| compound | symmetry | functional | remark | excess enthalpy over a mechanical mixture of P4/mbm La3Si2 and P4/mbm Li3Si2 [meV atom⁻¹] |
|---|---|---|---|---|
| LiLa5Si4 | Amm2 | r2SCAN+D3(BJ) | doubtful: it includes the strain energy of another functional's geometry | 28.91 |